Computed values

| Crystal | Space group | Case | Theory | Remark | Result |
|---|---|---|---|---|---|
| monoclinic HfO2 | - | (S_O + Y_Hf) complex, in its lowest form at each charge | DD-r²SCAN | not checked against measurements | transition level ε(+1/-1) measured from the VBM 2.66 eV; pressure coefficient of ε(+1/-1) − EV -25 meV/GPa; d(EC − ET)/dp, +1/-1 level 33 meV/GPa |
| 4H-SiC | P63mc | Sc on Si's site next to a vacancy of Si, on the hexagonal site of Si and the quasi-cubic site of Si, net spin 3 μB at charge -2 and 2 μB at charge -3 | r²SCAN | the same atoms are lower as another defect; the spin is unsure; the pair isn't bound at some charges; this method missed its lab check | transition level ε(-2/-3) measured from the VBM 2.23 eV; transition level ε(-2/-3) measured down from the CBM 0.38 eV |